First-principles data

- C10H7ClN2O2 (space group P21): r2SCAN+rVV10 2p orbital population per C atom (occupied states) 2.5, centroid of the occupied C 2p PDOS (E_VBM = 0) -5.58 eV, 1s orbital population per H atom (occupied states) 0.6, centroid of the occupied H 1s PDOS (E_VBM = 0) -5.95 eV, 2p orbital population per O atom (occupied states) 4.6, centroid of the occupied O 2p PDOS (E_VBM = 0) -3.80 eV
- Ba2ZnZrTe5 (space group Cmc21): r2SCAN+rVV10 energy above the hull (EAH) 25 meV atom⁻¹, E_coh 4.12 eV atom⁻¹, ρ_calc 5.83 g/cm³, formation enthalpy with spin-orbit coupling -1.379 eV atom⁻¹
- K2LiMoCl6 (space group R-3m): r2SCAN+U+rVV10 3p orbital population per K atom (occupied states) 6.0, centroid of the occupied K 3p PDOS (E_VBM = 0) -12.45 eV, 4d orbital population per Mo atom (occupied states) 4.6, centroid of the occupied Mo 4d PDOS (E_VBM = 0) -2.68 eV, 3p orbital population per Cl atom (occupied states) 5.6, centroid of the occupied Cl 3p PDOS (E_VBM = 0) -2.30 eV
- Li2CrTi2S6 (space group C2/m): r2SCAN shifted to the HSE06 gap static refractive index n(0) 2.99, ε∞ 8.95, index of refraction n for 589 nm light 2.76, long-wavelength refractive-index anisotropy 0.719, Δn at 589 nm 1.062, direct absorption edge (α = 1 μm⁻¹) 1.43 eV
- Rb₃Ru₂O₆ (space group R3): DFT (r2SCAN) energy separation to the next valence band of the same spin 0.00 eV
- C₂₈H₃₄ (space group P1̄): r2SCAN+rVV10 shifted to the HSE06 gap direct absorption edge (α = 1 μm⁻¹) 3.92 eV, calculated excess of the optical onset over the energy gap 0.06 eV, direct absorption edge (α = 10 μm⁻¹) 3.92 eV, α at 589 nm (direct transitions only) 0.00 per μm, theoretical maximum power conversion efficiency of a 0.5 μm thick solar cell from direct absorption 0.1 %
- La₅Zn₄In (space group P4/mmm): DFT (r2SCAN) La 5d contribution to N(EF) in states per eV per La atom 1.24, La 4f contribution to N(EF) in states per eV per La atom 0.13, Zn 3d contribution to N(EF) in states per eV per Zn atom 0.017, In 5s contribution to N(EF) in states per eV per In atom 0.045, In 5p contribution to N(EF) in states per eV per In atom 0.54
- Li4AgBr5 (space group P3m1): r2SCAN+rVV10 electron effective mass 0.61 mₑ